First-principles data

Crystal, Symmetry, Case, Method, Remark, Result
Ir2CoCuAl4, C222, -, LDA, -, "near-Fermi-level density of states (DOS, window half-width ≈ 0.2 eV) 0.617 states/eV per atom; near-E_F spin polarization -35.78 %; maximum local spin moment 0.735 μ_B"
AgIn2BiS2, I-4m2, -, LDA, -, lowest zone-center optical phonon frequency (negative if imaginary) 11.69 cm-1
WSSe, "P6̄m2, #187", sheared by +3.6% between the [11̄00] and [0001] axes, r²SCAN+D3(BJ), -, strain energy 1.285 meV/atom; stress in shear 0.565 GPa
La₄O₂Te₃S, "Cm, #8", -, r²SCAN+D3(BJ), -, CBM effective mass 0.53 mₑ
NiLa₂P₂, "I4/mmm, #139", "(100) biaxial strain, ε = +3%", HSE06, -, computed E_gap 0.00 eV
BiCa₂ScO₆, "R3, #146", sheared by +3.38% between the [0001] and [112̄0] axes, HSE06, -, computed E_gap 3.83 eV
Ge₃Si₂C, "Imm2, #44", -, r²SCAN+D3(BJ)-ATM, -, V/N 17.4 Å³/atom
AuNCO, "Cmcm, #63", -, r²SCAN+D4, doubtful, m_h* (harmonic average over directions) 0.494 mₑ
Al₂CaTe₄, "I422, #97", -, r2SCAN, -, formation energy per atom -0.91 eV per atom
ZrHfS₃Te, "Cm, #8", "(100) biaxial strain, ε = -1.5%", HSE06+D3(BJ), -, V/N 22.9 Å³/atom
WZrK₂O₆, "Fm3̄m, #225", -, LAK, -, V/N 13.3 Å³/atom
Ba2IrCu, R3m, -1.5% biaxial strain in the (0001) plane, HSE06, -, V/N 34.8 Å³/atom
NiCo₄Fe, "P3m1, #156", -, PBEsol, without LO-TO splitting, highest optical phonon frequency at Γ 292 cm-1
MgPt2In, Pmm2, -, PBEsol, -, formation energy per atom -0.63 eV per atom
AlCoMnTa, "F4̄3m, #216", -, PET-OMat-S+D3(BJ) (machine-learned potential), -, V/N 12.7 Å³/atom
AgAcPH, P4/nmm, +1.2% shear strain between [100] and [001], r2SCAN, -, strain energy 0.468 meV/atom; stress in shear 0.654 GPa
Ga₂TeSSe, "Cc, #9", -, r2SCAN, doubtful: the cell and its end members may not have kept one structure, mixing enthalpy with respect to I41md Ga₂S₂Se and I41md Ga₂Te₂Se -3.751 meV/atom
Ca₄TeSe₃, "R3̄m, #166", -, PBEsol, -, m_h* (harmonic average over directions) 0.426 mₑ; Hill-averaged shear modulus G_H 32.09 GPa; polycrystalline Young's modulus (Hill) 78.95 GPa; C11 88.91 GPa; C12 24.94 GPa
Cu₂IrPt, "Fm3̄m, #225", -, PBEsol+DMFT, -, largest paramagnetic-state d-shell local moment at long times 0.029 μ_B; max. instantaneous d moment 0.427 μ_B; quasiparticle mass renormalization 1.008
AuAlO2, Pna21, -, r2SCAN, -, V/N 15.5 Å³/atom
ZnBeS₂, "P4̄m2, #115", at p = 1.5 GPa, PBEsol, -, computed E_gap 2.88 eV
Zr₃S₅Te, "P3m1, #156", "uniaxial [112̄0] strain of +3%, laterally clamped", r²SCAN+D3(BJ), -, "near-Fermi-level density of states (DOS, window half-width ≈ 0.2 eV) 0.188 states/eV per atom; strain energy 8.210 meV/atom; σ (uniaxial, tension positive) 3.539 GPa"
CuPdRhTi, "Pmmm, #47", -, PET-OMat-S (machine-learned potential), -, compression modulus 183 GPa
HgAg₂GeTe₄, "I4̄2m, #121", "(100) biaxial strain, ε = +0.5%", optPBE-vdW, -, V/N 33.9 Å³/atom
SnGe₂O₆, "Ima2, #46", -, rigid-ion Morse (force field), doubtful: it relaxed to a cell whose proportions differ from the given one's by over 8%, V/N 14.6 Å³/atom
MoRu₄Nb₃, "P4/mmm, #123", -, LDA, -, computed E_gap 0.00 eV
Ba₂H₃Cl, "P3̄m1, #164", -, PBEsol, -, lowest zone-center optical phonon frequency (negative if imaginary) 72.74 cm-1; average high-frequency dielectric constant 4.460; zero-frequency electronic refractive index (directional average) 2.112; birefringence Δn (n_e − n_o) -0.161
Mg₃Y, "P6₃/mmc, #194", lattice parameters set to YAl₃ values, r2SCAN, -, "nearest-neighbor distance averaged over all atoms 2.895 Å; ⟨d_NN⟩ (Mg site, 12-fold coordination) 3.026 Å"
PtLaAs, "I4₁md, #109", "(110) biaxial strain, ε = +3%", r2SCAN, -, lowest zone-center optical phonon frequency (negative if imaginary) 34.63 cm-1
VCa₂O₄, "I4/mmm, #139", lattice parameters set to Sr₂VO₄ values, LDA, -, total magnetic moment per atom 0.11 Bohr magnetons per atom
TaNbC2, R3m, -, optB88-vdW, -, "near-Fermi-level density of states (DOS, window half-width ≈ 0.2 eV) 0.098 states/eV per atom"
NiPtMo₂, "Pmm2, #25", -, PBEsol, -, compression modulus 284 GPa